Computed values

When Ga3O6Sc (R3) is calculated with HSE03 (remark: doubtful: it includes the strain energy of another functional's geometry), the energy of mixing from Sc2O3 and Ga2O3 in the R-3 structure is 36.56 meV/atom.